Calculated properties

Crystal  Case  Method  Remark  Result
hydroxylated anatase TiO₂(001) with 4.7 terminal OH/nm²  reaction O-H* + O-TiI3* → (O)2TiI2* + HI (later ligand exchange; following O-H* + TiI4 → O-TiI3* + HI; the grafted Ti is bonded to one O and one OH of the surface), 1.28 nm² simulation cell  r2SCAN+rVV10  -  Bader charge of the reacting O atom at the transition state -1.21 e; Bader charge of the reacting H atom at the transition state 0.51 e; Bader charge of the reacting Ti atom at the transition state 2.00 e; Bader charge of the reacting I atom at the transition state -0.57 e
fluorinated β-Ga₂O₃(010) with 2.9 terminal and 8.7 bridging F per nm²  etch step HCl(g) → Cl (on 1 Ga) + H (on 1 O) (HCl splitting its H-Cl bond, starting over Ga and O), lateral cell size: 1.37 nm²  r2SCAN+rVV10  the surface is metastable, as it has a lower form; charges from the smooth valence density  Bader charge of the reacting O atom at the transition state -1.25 e; Bader charge of the reacting Ga atom at the transition state 2.06 e; Bader charge of the reacting Cl atom at the transition state -0.45 e; Bader charge of the reacting H atom at the transition state 0.47 e
hydroxylated m-ZrO₂(1̄11) slab carrying 2.3 terminal OH, 2.3 bridging OH and 2.3 H₂O per square nanometre  reaction O-H* + Si2Cl6 → O-Si(SiCl3)Cl2* + HCl (first ligand exchange; SiCl3 = trichlorosilyl), computational cell spanning 1.33 nm^2  r2SCAN+rVV10  other bonds change too; the saddle covers only a later part of the step; charges from the smooth valence density  Bader charge on the reacting O atom in the transition state -1.50 e; Bader charge on the reacting H atom in the transition state 0.44 e; Bader charge on the reacting Si atom in the transition state 2.42 e; Bader charge on the reacting Cl atom in the transition state -0.47 e